First-principles data

a-InGaZnO4 cooled at a rate of 270 × 10¹² K/s, 24 In atoms, quenched, defect-free, sample ID 5 by r²SCAN (remark: not checked against measurements; a learned potential made the glass) -> standard deviation of the initial-state In 1s core-level shift across atoms 0.24 eV, lowest In 1s binding energy relative to the mean over In atoms (initial state) -0.36 eV, maximum initial-state In 1s CLS (site BE minus the atoms' mean BE) 0.43 eV